## Rh(Me-amd)(CO)$_{2}$* -> Rh(CH$_{3}$NC(CH$_{3}$)NCH$_{2}$)(CO)$_{2}$* + H* on Rh(111) with 5.1×10¹⁴ C$_{2}$H$_{5}$ cm⁻² preadsorbed, 1.57 nm² cell, Me-amd: N,N'-dimethylacetamidinate
harmonic transition-state theory on rev-vdW-DF2 results
remark: this method missed its lab check on clean surfaces' barriers; a ligand is bound by another atom than usual; may be too fast, as any rise to the separated fragments isn't counted
base-10 logarithm of the forward reaction rate constant in s⁻¹ at 200 °C: 2.8
base-10 logarithm of the forward reaction rate constant in s⁻¹ at 300 °C: 4.5
base-10 logarithm of the forward reaction rate constant in s⁻¹ at 400 °C: 5.8